At the DFT (PBEsol) level, rutile TiO2 with 2 V for Ti and 2 N for O in 8 formula units (lowest arrangement found, stress-free, space group P1) (remark: not checked against measurements) shows a lowest zone-centre optical mode frequency (24-atom cell, LO–TO splitting neglected) of 77 cm^-1 and an ω<sub>max</sub>(Γ) (optical modes, 24-atom cell, no LO-TO splitting) of 978 cm^-1.
At the DFT (PBEsol) level, a rutile TiO<sub>2</sub> supercell (8 formula units) containing 1 oxygen vacancy and 2 La substituting for Ti (energetically preferred among sampled configurations, mechanically free, P1 structure) (remark: not checked against measurements; the rutile cell is probably only metastable; the rutile cell is partly reconstructed) shows a lowest zone-centre optical mode frequency (23-atom cell, LO–TO splitting neglected) of 86 cm^-1 and an ω<sub>max</sub>(Γ) (optical modes, 23-atom cell, no LO-TO splitting) of 837 cm^-1.
According to DFT (PBEsol), a rutile TiO<sub>2</sub> supercell (8 formula units) containing 1 oxygen vacancy and 2 Al substituting for Ti (lowest-energy arrangement considered, +2% biaxial epitaxial strain, (110) film, space group Cm, No. 8) (remark: not checked against measurements) has a lowest zone-centre optical mode frequency (23-atom cell, LO–TO splitting neglected) of 35 cm^-1 and an ω<sub>max</sub>(Γ) (optical modes, 23-atom cell, no LO-TO splitting) of 845 cm^-1.
According to DFT (PBEsol), perovskite SrTiO3 with 1 Zr for Ti in 4 formula units ((111) film at -2% biaxial strain, space group P1) (remark: not checked against measurements; for one orientation of the dopants) has a lowest zone-centre optical mode frequency (20-atom cell, LO–TO splitting neglected) of 53 cm^-1 and an ω<sub>max</sub>(Γ) (optical modes, 20-atom cell, no LO-TO splitting) of 839 cm^-1.
At the DFT (PBEsol) level, TiO<sub>2</sub>:Y,Sb (rutile, 1 Y_Ti + 1 Sb_Ti in 8 f.u.) (most stable ordering identified (C2/m), optimized at zero stress) (remark: not checked against measurements) shows a lowest zone-centre optical mode frequency (24-atom cell, LO–TO splitting neglected) of 21 cm^-1 and an ω<sub>max</sub>(Γ) (optical modes, 24-atom cell, no LO-TO splitting) of 806 cm^-1.
According to DFT (PBEsol), an anatase cell of 16 TiO<sub>2</sub> units in which calcium replaces 1 of the titanium atoms and fluorine replaces 2 of the oxygen atoms (most stable ordering identified (P-4m2), optimized at zero stress) (remark: not checked against measurements) has a lowest zone-centre optical mode frequency (48-atom cell, LO–TO splitting neglected) of 70 cm^-1 and an ω<sub>max</sub>(Γ) (optical modes, 48-atom cell, no LO-TO splitting) of 837 cm^-1.
At the DFT (PBEsol) level, perovskite-type BaSnO<sub>3</sub> (epitaxial (111) film, +2% in-plane biaxial strain, R-3c symmetry) (remark: not checked against measurements; functionals give different space groups) shows a lowest zone-centre optical mode frequency (20-atom cell, LO–TO splitting neglected) of 67 cm^-1 and an ω<sub>max</sub>(Γ) (optical modes, 20-atom cell, no LO-TO splitting) of 691 cm^-1.
According to DFT (PBEsol), a rutile TiO<sub>2</sub> supercell (16 formula units) containing 1 oxygen vacancy and 2 Lu substituting for Ti (energetically preferred among sampled configurations, mechanically free, P1 structure) (remark: not checked against measurements; the rutile cell can't hold a distortion that may lower it) has a lowest zone-centre optical mode frequency (47-atom cell, LO–TO splitting neglected) of 34 cm^-1 and an ω<sub>max</sub>(Γ) (optical modes, 47-atom cell, no LO-TO splitting) of 830 cm^-1.
At the DFT (PBEsol) level, TiO<sub>2</sub> in the rutile structure ((110) film clamped to the lattice of SnO2, space group Ima2) (remark: not checked against measurements) shows a lowest zone-centre optical mode frequency (24-atom cell, LO–TO splitting neglected) of 48 cm^-1 and an ω<sub>max</sub>(Γ) (optical modes, 24-atom cell, no LO-TO splitting) of 828 cm^-1.
According to DFT (PBEsol), perovskite-type SrHfO<sub>3</sub> (Pnma phase, (110) film biaxially strained by -2%) (remark: not checked against measurements) has a lowest zone-centre optical mode frequency (20-atom cell, LO–TO splitting neglected) of 85 cm^-1 and an ω<sub>max</sub>(Γ) (optical modes, 20-atom cell, no LO-TO splitting) of 829 cm^-1.
According to DFT (PBEsol), rock-salt-structured MgO with Mg-site Be substitution (2 in 16 f.u.) (one quasi-random cell, (001) film at 0% biaxial strain, space group Cm) (remark: not checked against measurements) has a lowest zone-centre optical mode frequency (32-atom cell, LO–TO splitting neglected) of 197 cm^-1 and an ω<sub>max</sub>(Γ) (optical modes, 32-atom cell, no LO-TO splitting) of 843 cm^-1.
According to DFT (PBEsol), perovskite-type SrTiO<sub>3</sub> ((001) film at +0.5% biaxial strain, space group Ima2) (remark: not checked against measurements; its symmetry isn't settled) has a lowest zone-centre optical mode frequency (20-atom cell, LO–TO splitting neglected) of 23 cm^-1 and an ω<sub>max</sub>(Γ) (optical modes, 20-atom cell, no LO-TO splitting) of 818 cm^-1.
At the DFT (PBEsol) level, a rutile TiO<sub>2</sub> supercell (16 formula units) containing 1 oxygen vacancy and 2 Er substituting for Ti (energetically preferred among sampled configurations, mechanically free, P1 structure) (remark: not checked against measurements; the rutile cell can't hold a distortion that may lower it) shows a lowest zone-centre optical mode frequency (47-atom cell, LO–TO splitting neglected) of 37 cm^-1 and an ω<sub>max</sub>(Γ) (optical modes, 47-atom cell, no LO-TO splitting) of 831 cm^-1.
According to DFT (PBEsol), Be-substituted anatase TiO<sub>2</sub> with 1 Be on the Ti sublattice and 1 vacancy on the O sublattice per 8 f.u. (energetically preferred among sampled configurations, mechanically free, P1 structure) (remark: not checked against measurements) has a lowest zone-centre optical mode frequency (23-atom cell, LO–TO splitting neglected) of 80 cm^-1 and an ω<sub>max</sub>(Γ) (optical modes, 23-atom cell, no LO-TO splitting) of 952 cm^-1.
According to DFT (PBEsol), TiO<sub>2</sub>:Al,Ta (rutile, 1 Al_Ti + 1 Ta_Ti in 8 f.u.) (most stable candidate in the search, (101) layer of P1 symmetry locked in plane to the RuO<sub>2</sub> lattice) (remark: not checked against measurements; for one orientation of the dopants) has a lowest zone-centre optical mode frequency (24-atom cell, LO–TO splitting neglected) of 43 cm^-1 and an ω<sub>max</sub>(Γ) (optical modes, 24-atom cell, no LO-TO splitting) of 857 cm^-1.
At the DFT (PBEsol) level, rock-salt-structured MgO with Mg-site Be substitution (8 in 16 f.u.) (energetically preferred among sampled configurations, mechanically free, P1 structure) (remark: not checked against measurements; the rock-salt cell is probably only metastable; the rock-salt cell is far from its ideal form) shows a lowest zone-centre optical mode frequency (32-atom cell, LO–TO splitting neglected) of 116 cm^-1 and an ω<sub>max</sub>(Γ) (optical modes, 32-atom cell, no LO-TO splitting) of 1147 cm^-1.